First-principles data

1. boron nitride (BN) (space group F-43m), Mg_B defect, charge 0, spin 1/2, about C3v symmetry, nucleus: B with 4 N at 1.55 to 1.57 Å, 2.74 Å from the atom with the most spin, mean of 3 alike: HSE nuclear quadrupole coupling constant of ¹¹B -0.16 MHz, spin density integrated over the atom's Voronoi cell -0.003 electrons, s-projected spin magnetization within the atom's PAW sphere -0.001 electrons, net p-electron spin within the atom's projector augmented-wave sphere -0.003 electrons
2. carbon (C) (space group Fd-3m), O_C-B_C complex, charge 0, spin 1/2, about Cs symmetry, nucleus: B with 3 C at 1.56 to 1.58 Å and 1 O at 1.58 Å, part of the defect, 2.81 Å from the atom with the most spin: r²SCAN on HSE06 geometries nuclear quadrupole coupling constant of ¹¹B 3.56 MHz, spin density integrated over the atom's Voronoi cell 0.002 electrons